Q: What does HSE06 ΔSCF on r²SCAN+rVV10 geometries give for a Si atom (in Cl5Si2; bonded to 3 Cl and Si) of the adsorbed product of the step O-H* + Si2Cl6 → O-Si(SiCl3)Cl2* + HCl (SiCl3 = trichlorosilyl) on Si0.5Ge0.5(100), with OH on each dimer's Si and H on its Ge, on alternate sides of the row (coverage 0.82 per nm²) (remark: not checked against measurements; one random arrangement of the alloy; the product may have lower forms)?
A: The core-level Si 2p3/2 binding-energy shift (relative to Si bonded to 3 Cl and Si in gaseous Si2Cl6) is -1.42 eV.

Task: estimate the HSE06-D3(BJ)//r²SCAN+rVV10 with a CCSD(T) cluster correction result for the etch step (*O)SiF3 + HCl(g) → *OH + SiClF3(g) (HCl breaking the last Si-O back bond; once the site has reacted with 2 HF) on α-cristobalite SiO2(101) at 4.9 NH2/nm² (in-plane cell area of 1.63 nm²) (remark: r2SCAN+rVV10 missed its lab check on barriers; a higher saddle may lie on the way; the surface is metastable, as it has a lower form).
Answer: transition-state energy (relative to the separated reactants) 1.18 eV and reverse barrier (from the adsorbed products) 0.82 eV

Q: What does r2SCAN give for a Si dangling bond (backed by three O) near the interface of SiO2 on Si(001) (model 3) (3.6 Å into the amorphous SiO2 from interface 2, total charge 0, reaction: Si-H + NH3 → Si-NH2 + H2) (remark: one path at one site in one model; the reactants have a lower arrangement; not checked against measurements)?
A: The forward barrier is 1.39 eV.

Q: What does DD-PBE0 on HSE06 geometries give for a vacancy–silicon defect pair (V_P–Si_Ga) in zinc blende GaP (charge -1, spin 1/2, about C1 symmetry, nucleus: Ga with 3 P at 2.40 to 2.55 Å and 1 Ga at 2.69 Å, 3.45 Å from the atom with the most spin) (remark: a lower, rearranged state exists)?
A: The net spin on the atom (in its Voronoi cell) is 0.047 electrons.